DFT results

A sheet of V2CO2 was studied in BLYP, where its electronic DOS in a window of about ±0.2 eV centered on the Fermi energy equals 0.637 states/eV per atom, its spin polarization near the Fermi level equals 56.66 % and its maximum local spin moment equals 0.885 μ_B.

ZrSi2O6 [C222] (+2% uniaxial strain along [100], other dimensions held) was studied in HSE06@PBE, where its calculated smallest direct gap equals 6.895 eV.